Computed values

HISS predicts that KRb2TlCl6 [R-3, #148] has a volume of 32.9 Å³ per atom.

PBEsol predicts that HfPd<sub>2</sub>Si<sub>2</sub> [I4/mmm, tetragonal] (remark: doubtful: the cell is unstable against strain in DFT) has an elastic constant C11 of 157.5 GPa, an elastic constant C12 of 208.9 GPa, an elastic constant C13 of 159.0 GPa, an elastic constant C33 of 285.9 GPa and an elastic constant C44 of 60.34 GPa.

PBEsol predicts that Tl<sub>2</sub>Cu<sub>6</sub>SeS<sub>3</sub> [Cm, monoclinic] (remark: doubtful: the gap is so narrow that the bands may be inverted) has a mean electron effective mass of 0.34 electron masses.

HSE12s+SOC predicts that Ta<sub>6</sub>O [C2/m, monoclinic] (-1.2% biaxial strain in the (001) plane) has a computed band gap of 0.00 eV.

HSE06 predicts that InGa<sub>2</sub>Al<sub>3</sub>As<sub>6</sub> [P3m1, trigonal] (+1.5% biaxial strain in the (0001) plane) has a volume of 24.4 Å³ per atom.

Experimentally, BiVO4 (monoclinic scheelite) has a static permittivity of 68 (ceramic, at microwave frequency). r²SCAN+D3(BJ) predicts that tetragonal scheelite BiVO4 [I41/a] has a static dielectric constant of 61.3.

PBEsol predicts that LaZnAsO [R-3m, rhombohedral] has a formation energy of -1.87 eV per atom.

MACE-MPA-0 (machine-learned potential) gives Hg4SSe3 [Cm] a bulk modulus of 41 GPa.

optB88-vdW gives IrPtAl<sub>2</sub> [P4/mmm, tetragonal] a density of states within about 0.2 eV of the Fermi level of 0.224 states/eV per atom, a mean Fermi velocity of 9.508 10⁵ m/s, a shear modulus (Hill average) of 88.12 GPa, a Young's modulus (Hill average) of 231.6 GPa, an elastic constant C11 of 308.7 GPa and an elastic constant C12 of 160.2 GPa.

r2SCAN predicts that SnSi2 [I41/amd] (-2.25% biaxial strain in the (001) plane) has a volume of 23.9 Å³ per atom.

SevenNet-0 (machine-learned potential) predicts that CsAgTe [P63/mmc] has a bulk modulus of 17 GPa.

r2SCAN predicts that Be4ZrTi [Immm] (+0.5% biaxial strain in the (001) plane) has a density of states within about 0.2 eV of the Fermi level of 0.513 states/eV per atom, an energy relative to the unstrained cell of 0.547 meV/atom and a mean in-plane stress, positive in tension of 1.341 GPa.

PET-OMat-S (machine-learned potential) gives Ca<sub>2</sub>TiGeO<sub>6</sub> [Fm-3m, cubic] (remark: without LO-TO splitting) a highest zone-center phonon frequency of 848 cm⁻¹.

PBEsol gives ZrNiAgAl [P-6m2, hexagonal] a resistivity at 300 K of 48.8 μΩ cm.

r2SCAN predicts that SnGe<sub>4</sub> [C2/m, monoclinic] has a formation energy of 0.03 eV per atom.

HSE12 gives Cu<sub>2</sub>Co [P-3m1, trigonal] a computed band gap of 0.00 eV.